- amorphous InGaZnO4, O atom (bonded to 1 Ga and 3 Zn; to 1 Ga and 2 Zn without the defect; 3.89 Å from the defect) at interstitial H (charge +1; as a hydroxyl; nearest metals Zn at 2.3 Å, Zn at 2.3 Å, Zn at 2.5 Å, In at 2.6 Å and Ga at 2.9 Å): HSE06 on r2SCAN geometries (remark: such values missed their lab check; a learned potential made the glass) ¹⁷O NMR quadrupolar coupling parameter C_Q 3.60 MHz